Computed values

- diffusion of the interstitial H along the coincidence interface of Pnma NiSi(010) with two sheets of graphene, matched at 4:21 surface cells, rotated by 12.6°, graphene strained by 2.4% and 1%: RPBE+D4 (remark: the same calculation in r2SCAN missed its lab check; an idealized interface) segregation energy from the same defect in bulk NiSi (negative if bound) -1.37 eV